alpha-AuTi3 in Pm-3m
functional: PET-OMAD-S (machine-learned potential)
Hill-averaged shear modulus G_H: 20.97 GPa
aggregate Young's modulus Y (VRH): 59.70 GPa
elastic modulus C11: 142.9 GPa
elastic modulus C12: 123.2 GPa
elastic modulus C44: 34.60 GPa

monoclinic Y2GaAl3N6 in Cm
functional: DFT (PBE)
remark: doubtful
directionally averaged hole effective mass (harmonic mean): 2.485 m_e

tetragonal YRu2Si2 in I4/mmm
functional: PET-OMat-S (machine-learned potential)
remark: without LO-TO splitting
highest-frequency Γ mode without LO–TO splitting: 391 cm^-1

hexagonal AgGaSeTe in P-6m2
functional: PBE+D3(BJ)
calculated bandgap energy: 0.00 eV